DFT results

| formula | space group | functional | result |
|---|---|---|---|
| CSi$_3$O$_8$ | Fmm2 | HSE06@PBE | theoretical minimum direct energy gap 7.242 eV |
| Sn$_4$TaS$_9$Se | P3m1 | PBE+D3(BJ) | ρ 5.158 g/cm3; average distance from each atom to its closest neighbor 2.564 angstrom; a-axis lattice constant 3.613 angstrom; unit cell dimension c 29.15 angstrom; average nearest-neighbor distance at the 6-coordinate Ta site 2.573 angstrom |